An O atom (bonded to 1 In and 3 Zn; 2.96 Å from the defect) at an O vacancy holding one H (charge +1; as H on metal; the missing O was bonded to 1 Ga and 2 Zn; nearest metals Ga at 1.9 Å, Zn at 2.1 Å, Zn at 2.2 Å, Zn at 3.0 Å and Ga at 3.0 Å) in InGaZnO4 (amorphous, low density, 5.24 g/cm³) was studied in LAK on r2SCAN geometries (remark: such values missed their lab check; a learned potential made the glass; includes a lasting rearrangement of the glass), where its quadrupole coupling C_Q of ¹⁷O equals 1.84 MHz.